Calculated properties

compound, case, functional, remark, enthalpy change from the free reactants at 298 K [kJ mol⁻¹]
the product complex of the gas-phase ligand exchange SiF4 + AlI3 → SiF3I + AlFI2, singlet, PW6B95-D3(BJ)//ωB97X-D3(BJ), not checked against measurements, 9.9
product-side complex in the gas-phase protolytic ligand exchange Hf(CH₃O)₄ + HBr → Hf(CH₃O)₃Br + CH₃OH, singlet state, r2SCAN-D4//ωB97X-D3(BJ), not checked against measurements, -99.7
product complex of the gas-phase ligand exchange Ir(acac)(cod) + AlCl3 → Ir(cod)Cl + Al(acac)Cl2, "singlet; acac: acetylacetonate, cod: 1,5-cyclooctadiene", ωB97M-V//ωB97X-D3(BJ), not checked against measurements, -185.1
the reactant complex of the gas-phase ligand exchange Ti(N(CH3)2)3Cp + Al(CH3)3 → Ti(N(CH3)2)2(CH3)Cp + Al(N(CH3)2)(CH3)2, singlet, PW6B95-D3(BJ)//ωB97X-D3(BJ), not checked against measurements, -95.1
post-reaction adduct of Cu(acetylacetonate)2 + SiCl₄ → Cu(acetylacetonate)Cl + SiCl₃OC(CH₃)(CHC(CH₃)(O)) in the gas phase, doublet; acac: acetylacetonate, ωB97M-V//ωB97X-D3(BJ), not checked against measurements, -25.8
product complex of the gas-phase abstraction SiH(N(CH3)2)3 + F → SiH(N(CH2)(CH3))(N(CH3)2)2 + HF, multiplicity: doublet, r2SCAN-D4//ωB97X-D3(BJ), not checked against measurements, -234.9
reactant complex of the gas-phase protolysis Ru(Me-amd)2(CO)2 + N2H4 → Ru(Me-amd)(NH2NH)(CO)2 + HMe-amd, "singlet; HMe-amd: N,N'-dimethylacetamidine, Me-amd: N,N'-dimethylacetamidinate", ωB97M-V//ωB97X-D3(BJ), not checked against measurements, -34.0
the product complex of the gas-phase ligand exchange SiH2(CH3)(N(CH3)2) + Al(CH3)3 → SiH(CH3)2(N(CH3)2) + AlH(CH3)2, singlet, ωB97M-V//ωB97X-D3(BJ), not checked against measurements, -114.7